DFT results

r2SCAN meta-GGA predicts that rhombohedral Al7 As3 P2 Sb2 in R3m, no. 160 has a reciprocal of the direction-averaged inverse hole effective mass of 0.314 m_e. OFR2 predicts that rhombohedral Cd1 Pb2 Sn1 Te4 in R3m, no. 160 (remark: doubtful: the gap is so narrow that the bands may be inverted) has a reciprocal of the direction-averaged inverse hole effective mass of 0.246 m_e. r2SCAN meta-GGA gives trigonal Be1 H1 Sb1 Sr1 in P3m1, no. 156 a reciprocal of the direction-averaged inverse hole effective mass of 0.419 m_e. r2SCAN meta-GGA predicts that rhombohedral Br6 K1 Na1 Sn2 in R3, no. 146 has a reciprocal of the direction-averaged inverse hole effective mass of 0.618 m_e and a max. Γ phonon freq. (computed cell) of 177.4 1/cm. r2SCAN meta-GGA predicts that tetragonal As2 Ga4 Se1 Sn1 in I-42m, no. 121 has a reciprocal of the direction-averaged inverse hole effective mass of 0.141 m_e. rVV10 predicts that AgSnGaF6 in P3 (remark: doubtful) has a reciprocal of the direction-averaged inverse hole effective mass of 6.260 m_e. PBEsol+D3 predicts that orthorhombic Ag2 S4 Si1 Zn1 in Pmn21, no. 31 has a reciprocal of the direction-averaged inverse hole effective mass of 1.068 m_e. GAM predicts that cubic Ag3 K1 Se4 Ti1 in P-43m, no. 215 has a reciprocal of the direction-averaged inverse hole effective mass of 0.778 m_e, a G_Hill of 4.60 GPa, a Hill-averaged Young's modulus of 12.88 GPa, a second-order elastic constant C11 of 33.45 GPa and a second-order elastic constant C12 of 15.66 GPa.